Computed values

[HSE06 hybrid DFT] Ba₆NiAu (112̄0) (P3̄1c), 7.7 Å thick film (remark: doubtful: it includes the strain energy of another functional's geometry): γ_surf = 0.41 J m-2
[HSE12s] Rb₂CrCl₄ (100) (I4/mmm), 12.4 Å thick film (remark: doubtful: it includes the strain energy of another functional's geometry): γ_surf = 0.15 J m-2
[DFT-LDA] Y₃PtZn₂ (112̄0) (P3̄m1), 9.8 Å thick film (remark: doubtful: it includes the strain energy of another functional's geometry): γ_surf = 1.23 J m-2
[r2SCAN meta-GGA] AgAlSe₂ (101) (P4₂/m), 4.3 Å thick film: γ_surf = 0.39 J m-2
[HSE06 hybrid DFT] Zr₅FePt₂ (100) (Pbam), 3.6 Å thick film (remark: doubtful: it includes the strain energy of another functional's geometry): γ_surf = 1.53 J m-2
[PBEsol+D3] In5P2As2Sb (Cm), (010) surface, 8.6 Å film (remark: doubtful: it includes the strain energy of another functional's geometry): γ_surf = 0.71 J m-2
[vdW-DF3-opt1] TaMo (100) (P4/nmm), 8.0 Å thick film (remark: doubtful: it includes the strain energy of another functional's geometry): γ_surf = 3.56 J m-2
[HSE06 hybrid DFT] RhAl₃ (112̄0) (P6₃/mmc), 8.5 Å thick film (remark: doubtful: it includes the strain energy of another functional's geometry): γ_surf = 1.35 J m-2
[r2SCAN meta-GGA] SrGaAlSe4 (P4/nbm), (100) surface, 11.5 Å film: γ_surf = 0.26 J m-2
[DFT (PBEsol)] Zr₂PtNi₂ (100) (P4/mbm), 10.3 Å thick film: γ_surf = 2.29 J m-2
[PET-OMAD-S (machine-learned potential)] V₄NiGa (100) (Cmmm), 7.8 Å thick film: γ_surf = 2.25 J m-2
[PET-OMat-S (machine-learned potential)] BaZn₂Bi₂ (100) (I4/mmm), 7.5 Å thick film: γ_surf = 0.32 J m-2